First-principles data

amorphous In-Ga-Zn-O (In:Ga:Zn = 1:2:1), O vacancy with one H 3.8 Å away (charge 0; as H on metal; the missing O was bonded to 1 In and 2 Ga; the metals nearest to the vacant site are In at 1.5 Å, Ga at 1.8 Å, Zn at 2.3 Å, Ga at 2.8 Å and Zn at 3.7 Å) / HSE06 on r2SCAN geometries (remark: not checked against measurements; a learned potential made the glass; this form is never the stable one in HSE06) / standard deviation of the whole ESR pattern from In, Ga and H hyperfine splittings 333.4 mT / standard deviation of the whole ESR pattern from In, Ga and H hyperfine splittings (without the nucleus that adds most) 19.1 mT / participation ratio of the spin (as a share of a cell of about 170 atoms) 0.044
amorphous In-Ga-Zn oxide (In:Ga:Zn = 5:1:6), O vacancy with one H 2.7 Å away (charge 0; as H on metal; the missing O was bonded to 2 In and 2 Zn; the metals nearest to the vacant site are In at 2.0 Å, Zn at 2.0 Å, In at 2.2 Å, Zn at 2.7 Å and Ga at 3.6 Å) / HSE06 on r2SCAN geometries (remark: not checked against measurements; a learned potential made the glass; this form is never the stable one in HSE06) / standard deviation of the whole ESR pattern from In, Ga and H hyperfine splittings 497.3 mT / standard deviation of the whole ESR pattern from In, Ga and H hyperfine splittings (without the nucleus that adds most) 12.8 mT / participation ratio of the spin (as a share of a cell of about 160 atoms) 0.026
amorphous In-Ga-Zn-O (In:Ga:Zn = 2:3:1), O vacancy holding one H (charge 0; as H on metal; the missing O was bonded to 1 In, 2 Ga and 1 Zn; nearest metals Ga at 1.9 Å, Zn at 2.1 Å, Ga at 2.5 Å, In at 2.7 Å and Ga at 3.3 Å) / LAK on r2SCAN geometries (remark: not checked against measurements; a learned potential made the glass; it may ionize in a larger cell; this form is never the stable one in HSE06) / standard deviation of the whole ESR pattern from In, Ga and H hyperfine splittings 75.6 mT / standard deviation of the whole ESR pattern from In, Ga and H hyperfine splittings (without the nucleus that adds most) 42.5 mT / participation ratio of the spin (as a share of a cell of about 170 atoms) 0.053
a-In-Zn-O (cation ratio In:Zn = 1:2), O vacancy with one H 2.7 Å away (charge 0; as H on metal; the missing O was bonded to 1 In and 3 Zn; the metals nearest to the vacant site are Zn at 1.8 Å, Zn at 1.9 Å, Zn at 1.9 Å, In at 2.6 Å and In at 2.9 Å) / r²SCAN (remark: not checked against measurements; a learned potential made the glass; it may ionize in a larger cell; this form is never the stable one in HSE06) / standard deviation of the whole ESR pattern from In, Ga and H hyperfine splittings 19.4 mT / standard deviation of the whole ESR pattern from In, Ga and H hyperfine splittings (without the nucleus that adds most) 15.5 mT / participation ratio of the spin (as a share of a cell of about 160 atoms) 0.077
a-Ga-Zn-O (cation ratio Ga:Zn = 1:1), O vacancy holding one H (charge 0; as H on metal; the missing O was bonded to 2 Ga and 1 Zn; nearest metals Ga at 1.9 Å, Ga at 2.0 Å, Zn at 3.4 Å, Ga at 3.7 Å and Ga at 3.7 Å) / r²SCAN (remark: not checked against measurements; a learned potential made the glass; this form is never the stable one in HSE06) / standard deviation of the whole ESR pattern from In, Ga and H hyperfine splittings 2.2 mT / standard deviation of the whole ESR pattern from In, Ga and H hyperfine splittings (without the nucleus that adds most) 1.7 mT / participation ratio of the spin (as a share of a cell of about 160 atoms) 0.036
a-In-Ga-O (cation ratio In:Ga = 1:1), O vacancy holding one H (charge 0; as H on metal; the missing O was bonded to 1 In and 2 Ga; nearest metals Ga at 1.8 Å, In at 2.1 Å, Ga at 2.8 Å, In at 3.5 Å and Ga at 3.7 Å) / HSE06 on r2SCAN geometries (remark: not checked against measurements; a learned potential made the glass; it may ionize in a larger cell; this form is never the stable one in HSE06) / standard deviation of the whole ESR pattern from In, Ga and H hyperfine splittings 145.8 mT / standard deviation of the whole ESR pattern from In, Ga and H hyperfine splittings (without the nucleus that adds most) 15.9 mT / participation ratio of the spin (as a share of a cell of about 180 atoms) 0.020
amorphous In-Ga-Zn oxide (In:Ga:Zn = 2:1:3), O vacancy with one H 2.9 Å away (charge 0; as H on metal; the missing O was bonded to 3 In; the metals nearest to the vacant site are In at 2.1 Å, In at 2.5 Å, In at 2.6 Å, Ga at 2.7 Å and Ga at 3.1 Å) / r²SCAN (remark: not checked against measurements; a learned potential made the glass; the structure isn't a minimum in HSE06; it may ionize in a larger cell; this form is never the stable one in HSE06) / standard deviation of the whole ESR pattern from In, Ga and H hyperfine splittings 472.1 mT / standard deviation of the whole ESR pattern from In, Ga and H hyperfine splittings (without the nucleus that adds most) 29.7 mT / participation ratio of the spin (as a share of a cell of about 160 atoms) 0.042
low-density amorphous InGaZnO4 (4.75 g/cm³), interstitial H (charge 0; as a hydroxyl; nearest metals Ga at 2.4 Å, Zn at 2.6 Å, In at 2.7 Å, Ga at 3.2 Å and Zn at 3.2 Å) / r²SCAN (remark: not checked against measurements; a learned potential made the glass; it may ionize in a larger cell) / standard deviation of the whole ESR pattern from In, Ga and H hyperfine splittings 601.5 mT / standard deviation of the whole ESR pattern from In, Ga and H hyperfine splittings (without the nucleus that adds most) 36.0 mT / participation ratio of the spin (as a share of a cell of about 170 atoms) 0.025